First-principles data

[r²SCAN] LaTc2Al2B in P4/mmm: reflectance (450 nm) = 37 %, reflectance (550 nm) = 42 %, reflectance (633 nm) = 54 %, reflectance (650 nm) = 54 %
[r²SCAN] monoclinic intermetallic Sr₂Zn₃Ga in No. 8: elastic constant (C46) = 4.9 GPa